the aqueous cleavage of the Si-O bond of Si(OSiH3)3-OSiH3 (a cluster model of SiO2) by OH⁻ with N(CH3)4⁺, 3 further explicit waters, etchant at 1 mol/L, its parts already together, associative path / ωB97M-V/SMD//B3LYP-D4 (remark: this method missed its lab check) / electronic energy of the reactant complex relative to the separated reactants: -32.2 kJ/mol / electronic energy of the first transition state relative to the separated reactants (Si-O forms): -37.9 kJ/mol / electronic energy of the intermediate relative to the separated reactants (adduct): -104.2 kJ/mol / electronic energy of the second transition state relative to the separated reactants (Si-O breaks): -66.0 kJ/mol / electronic energy of the product complex relative to the separated reactants: -96.1 kJ/mol
the aqueous cleavage of the Si-Si bond of Si(NH2)3-SiH3 (a cluster model of silicon-rich nitride) by water, 3 further explicit waters, in pure water, associative path / ωB97M-V/SMD//B3LYP-D4 (remark: this method missed its lab check) / electronic energy of the reactant complex relative to the separated reactants: -40.8 kJ/mol / electronic energy of the first transition state relative to the separated reactants (Si-O forms and H transfer): 20.4 kJ/mol / electronic energy of the first intermediate relative to the separated reactants (adduct): -76.4 kJ/mol / electronic energy of the second transition state relative to the separated reactants (Si-Si breaks): -15.7 kJ/mol / electronic energy of the second intermediate relative to the separated reactants (with the bond broken and a new group on the center): -27.8 kJ/mol / electronic energy of the third transition state relative to the separated reactants (H transfer): -17.9 kJ/mol
the aqueous cleavage of the Ti-O bond of Ti(OH)3-OTi(OH)3 (a cluster model of TiO2) by HF2⁻, no further explicit waters, etchant at 1 mol/L, a path on which the metal first binds the new group / ωB97M-V/SMD//B3LYP-D4 (remark: this method missed its lab check; includes the metal's uptake of water; the metal may hold too few waters; with so few waters the separated reactants lie too high, so the etchant seems too reactive; forms with a further bridge, which can be much lower, were left out) / electronic energy of the reactant complex relative to the separated reactants: -67.7 kJ/mol / electronic energy of the first transition state relative to the separated reactants (Ti-F forms and H transfer): -52.1 kJ/mol / electronic energy of the first intermediate relative to the separated reactants (with the bond whole and a new group other than water on the metal): -99.6 kJ/mol / electronic energy of the second transition state relative to the separated reactants (Ti-F forms): -78.6 kJ/mol / electronic energy of the second intermediate relative to the separated reactants (with the bond whole and a new group other than water on the metal): -136.3 kJ/mol / electronic energy of the third transition state relative to the separated reactants (Ti-O breaks): -99.8 kJ/mol
aqueous H$_{2}$O$_{2}$ with NH$_{3}$ oxidizing the Si-Si bond of the Si native-oxide model cluster SiH(OSiH$_{3}$)(SiH$_{3}$)-SiH$_{3}$, 3 more explicit waters, c(etchant) = 1 mol/L, etchant preassembled, oxidation in multiple steps / ωB97M-V/SMD//B3LYP-D4 (remark: this method missed its lab check) / electronic energy of the reactant complex relative to the separated reactants: -29.2 kJ/mol / electronic energy of the first transition state relative to the separated reactants (Si-O forms and H transfer): -18.9 kJ/mol / electronic energy of the intermediate relative to the separated reactants (adduct): -42.8 kJ/mol / electronic energy of the second transition state relative to the separated reactants (Si-O forms, Si-Si breaks, O-O breaks and H transfer): -20.3 kJ/mol / electronic energy of the product complex relative to the separated reactants: -574.7 kJ/mol
the aqueous cleavage of the Si-O bond of Si(CH3)F2-OSiH3 (a cluster model of a low-k organosilicate) by HF2⁻, 3 further explicit waters, etchant at 1 mol/L, associative path / ωB97M-V/SMD//B3LYP-D4 (remark: this method missed its lab check) / electronic energy of the reactant complex relative to the separated reactants: -27.6 kJ/mol / electronic energy of the first transition state relative to the separated reactants (Si-F forms): -24.3 kJ/mol / electronic energy of the first intermediate relative to the separated reactants (adduct): -47.2 kJ/mol / electronic energy of the second intermediate relative to the separated reactants (adduct): -22.7 kJ/mol / electronic energy of the product complex relative to the separated reactants: -61.1 kJ/mol
hydrolysis of the Si–F bond of Si(OH)$_{3}$-F in water, extra explicit H2O: 6, medium: pure water, mechanism: associative / ωB97M-V/SMD//B3LYP-D4 (remark: this method missed its lab check) / electronic energy of the reactant complex relative to the separated reactants: -58.9 kJ/mol / electronic energy of the first transition state relative to the separated reactants (Si-O forms): -35.9 kJ/mol / electronic energy of the first intermediate relative to the separated reactants (adduct): -38.9 kJ/mol / electronic energy of the second transition state relative to the separated reactants (H transfer): -22.0 kJ/mol / electronic energy of the second intermediate relative to the separated reactants (adduct): -23.3 kJ/mol / electronic energy of the third transition state relative to the separated reactants (Si-F breaks): -0.6 kJ/mol
the aqueous cleavage of the Si-N bond of SiF3-N(SiH3)2 (a cluster model of silicon nitride) by H3PO4, 6 further explicit waters, etchant at 1 mol/L, associative path / ωB97M-V/SMD//B3LYP-D4 (remark: this method missed its lab check) / electronic energy of the reactant complex relative to the separated reactants: -41.3 kJ/mol / electronic energy of the first transition state relative to the separated reactants (Si-O forms and H transfer): -33.6 kJ/mol / electronic energy of the first intermediate relative to the separated reactants (adduct): -76.2 kJ/mol / electronic energy of the second transition state relative to the separated reactants (H transfer): -30.0 kJ/mol / electronic energy of the second intermediate relative to the separated reactants (adduct): -53.5 kJ/mol / electronic energy of the third transition state relative to the separated reactants (Si-N breaks): -37.0 kJ/mol
Si-H bond of SiH$_{2}$(SiH$_{3}$)-H, a cluster model of Si, cleaved in water by HF$_{2}$⁻ with NH$_{4}$⁺, 3 more waters included explicitly, 1 mol dm⁻³ etchant with its components already associated, proceeds associatively / ωB97M-V/SMD//B3LYP-D4 (remark: this method missed its lab check) / electronic energy of the reactant complex relative to the separated reactants: -13.6 kJ/mol / electronic energy of the first transition state relative to the separated reactants (Si-F forms and H transfer): 23.6 kJ/mol / electronic energy of the intermediate relative to the separated reactants (adduct): 21.1 kJ/mol / electronic energy of the second transition state relative to the separated reactants (Si-H breaks and H transfer): 30.9 kJ/mol / electronic energy of the product complex relative to the separated reactants: -81.9 kJ/mol
etch reaction of GeH$_{2}$(OH)-GeH$_{3}$ with NH$_{4}$⁺/HF$_{2}$⁻ (germanium cluster model, Ge-Ge bond breaking, aqueous), 3 additional explicit water molecules, 1 M preassociated etchant, direct pathway without adduct formation / ωB97M-V/SMD//B3LYP-D4 (remark: this method missed its lab check) / electronic energy of the reactant complex relative to the separated reactants: -27.3 kJ/mol / electronic energy of the first transition state relative to the separated reactants (Ge-F forms, Ge-Ge breaks and 2 H transfers): 77.4 kJ/mol / electronic energy of the intermediate relative to the separated reactants (with the bond broken and a new group on the center): 68.1 kJ/mol / electronic energy of the second transition state relative to the separated reactants (H transfer): 75.2 kJ/mol / electronic energy of the product complex relative to the separated reactants: -53.5 kJ/mol
Zr(OH)F$_{2}$–OZr(OH)$_{3}$ + H2O (aqueous Zr–O cleavage, ZrO$_{2}$ cluster model), hydrolytic cleavage in neat water with 3 additional explicit waters / ωB97M-V/SMD//B3LYP-D4 (remark: this method missed its lab check; includes the metal's uptake of water; the metal may hold too few waters; forms with a further bridge, which can be much lower, were left out) / electronic energy of the reactant complex relative to the separated reactants: -153.1 kJ/mol / electronic energy of the transition state relative to the separated reactants (Zr-O breaks): -101.6 kJ/mol / electronic energy of the product complex relative to the separated reactants: -116.7 kJ/mol
wet-etch reaction in which aqueous OH⁻ breaks the Si-Si bond of silicon modeled as a Si(OH)$_{3}$-SiH$_{2}$F cluster, with 3 extra explicit water molecules and 1 M etchant, via an associative route / ωB97M-V/SMD//B3LYP-D4 (remark: this method missed its lab check) / electronic energy of the reactant complex relative to the separated reactants: -93.2 kJ/mol / electronic energy of the first transition state relative to the separated reactants (Si-O forms and H transfer): -55.2 kJ/mol / electronic energy of the first intermediate relative to the separated reactants (adduct): -85.3 kJ/mol / electronic energy of the second transition state relative to the separated reactants (Si-Si breaks): -62.1 kJ/mol / electronic energy of the second intermediate relative to the separated reactants (with the bond broken and a new group on the center): -107.3 kJ/mol / electronic energy of the third transition state relative to the separated reactants (H transfer): -93.7 kJ/mol
aqueous cleavage of the Si-O bond of Si(OH)3-OPO(OH)2 (a cluster model of phosphosilicate glass) by F⁻ with NH4⁺, 3 more waters included explicitly, 1 mol dm⁻³ etchant with its components already associated, proceeds associatively / ωB97M-V/SMD//B3LYP-D4 (remark: this method missed its lab check) / electronic energy of the reactant complex relative to the separated reactants: -96.2 kJ/mol / electronic energy of the first transition state relative to the separated reactants (Si-F forms): -73.1 kJ/mol / electronic energy of the intermediate relative to the separated reactants (adduct): -117.7 kJ/mol / electronic energy of the second transition state relative to the separated reactants (Si-O breaks): -103.1 kJ/mol / electronic energy of the product complex relative to the separated reactants: -117.8 kJ/mol